DFT results

Q: What does DFT (r2SCAN) give for zinc-blende SiGe (space group F-43m) (-2.25% biaxial strain in the (001) plane, other dimensions held)?
A: The strain energy Es is 14.65 meV/atom and the average in-plane normal stress (+ tensile, − compressive) is -4.986 GPa.

Task: estimate the DFT (PBE) result for ordered GaP0.5Sb0.5 (space group P-4m2) (+2.4% biaxial strain in the (001) plane, other dimensions held).
Answer: strain energy Es 10.48 meV/atom and average in-plane normal stress (+ tensile, − compressive) 2.789 GPa

Task: estimate the PET-OMat-S+D3(BJ) (machine-learned potential) result for ordered W0.25Mo0.75S2 (space group Pmm2) (+0.8% biaxial strain in the (001) plane).
Answer: strain energy Es 0.966 meV/atom and average in-plane normal stress (+ tensile, − compressive) 1.069 GPa

Task: estimate the PET-OMat-S (machine-learned potential) result for Co3PtNi3 (space group R3m) (+2% uniaxial strain along [0001]).
Answer: strain energy Es 4.519 meV/atom and σ (uniaxial, tension positive) 6.051 GPa

Q: What does MACE-MPA-0 (machine-learned potential) give for NiTiSi4 (space group R-3m) (+0.5% uniaxial strain along [11-20])?
A: The strain energy Es is 0.141 meV/atom and the σ (uniaxial, tension positive) is 0.624 GPa.

Task: estimate the SevenNet-l3i5 (machine-learned potential) result for ordered Cd0.2Hg0.8S (space group R3m) (-0.8% biaxial strain in the (0001) plane).
Answer: strain energy Es 0.851 meV/atom and average in-plane normal stress (+ tensile, − compressive) -0.636 GPa

Task: estimate the PET-OMAD-S (machine-learned potential) result for a 2D form of ZrTe2 (zirconium ditelluride) (+1.5% biaxial strain in its plane).
Answer: strain energy Es 2.683 meV/atom and average in-plane stress σ2D (+ tensile, − compressive) 0.665 N/m

Q: What does rigid-ion Morse (force field) give for ordered Si0.25Ge0.75O2 (space group Immm) (+1.5% biaxial strain in the (001) plane)?
A: The strain energy Es is 8.215 meV/atom and the average in-plane normal stress (+ tensile, − compressive) is 9.309 GPa.

Task: estimate the EAM (force field) result for CuCo (space group C2/m) (+1.12% shear strain between [001] and [010]).
Answer: strain energy Es 0.251 meV/atom and shear stress τ 0.627 GPa

Q: What does PET-OMAD-S (machine-learned potential) give for Sc4Mn7Al (space group P-3m1) (-3% uniaxial strain along [11-20])?
A: The strain energy Es is 5.356 meV/atom and the σ (uniaxial, tension positive) is -4.191 GPa.

Task: estimate the PET-OMAD-S+D3(BJ) (machine-learned potential) result for ordered W0.5Mo0.5S1.75Se0.25 (space group Pm) (-0.8% biaxial strain in the (001) plane).
Answer: strain energy Es 2.039 meV/atom and average in-plane normal stress (+ tensile, − compressive) -2.479 GPa

Task: estimate the EAM (force field) result for AlPt3 (space group Pm-3m) (+3% uniaxial strain along [110]).
Answer: strain energy Es 6.360 meV/atom and σ (uniaxial, tension positive) 4.152 GPa